{"compound": "Ru_i in amorphous ZrSiO4", "system": "charge state +1, averaged over the lowest-energy site in each cell", "method": "DFT (r2SCAN)", "remark": "this method missed its lab check; a learned potential made the glass", "distance from Ru to its nearest atom [Å]": 2.04}
{"compound": "Ru_i in amorphous GeO2", "system": "charge state -1, averaged over the lowest-energy site in each cell", "method": "DFT (r2SCAN)", "remark": "this method missed its lab check; a learned potential made the glass", "distance from Ru to its nearest atom [Å]": 1.96}